At the r2SCAN level, the (110) surface of TaNbN2 (space group Cmc21) (4.1 Å film) shows a mean nearest-neighbor separation of 2.071 Å, a geometric slab thickness excluding atomic radii of 2.952 Å and a smallest interatomic separation of 2.048 Å.